| compound | system | functional | bond length F-Si (at the defect) [Å] |
|---|---|---|---|
| sinoite (Si2N2O) | vacancy–fluorine defect pair (Va_Si–F_O), defect charge -2, C1 point symmetry | RPBE at r2SCAN's lattice | 1.598 |